| compound | case | method | remark | quadrupole coupling C_Q of ⁷¹Ga [MHz] | field-gradient asymmetry η |
|---|---|---|---|---|---|
| a-InGaZnO4 cooled at a rate of 270 × 10¹² K/s | Ga atom (with a share of the trapped electrons; neighbours O at 1.84, 1.91 and 1.95 Å; nearest metal Ga at 2.46 Å; 3.04 Å from the defect) at interstitial H (charge -1; as a hydroxyl; nearest metals Zn at 2.6 Å, In at 2.6 Å, In at 2.7 Å, Ga at 3.0 Å and In at 3.4 Å) | LAK on r²SCAN geometries | such values missed their lab check; a learned potential made the glass; metals trap two of the electrons, and in HSE06 such forms are almost never as stable as charge +1 | -31.4 | 0.27 |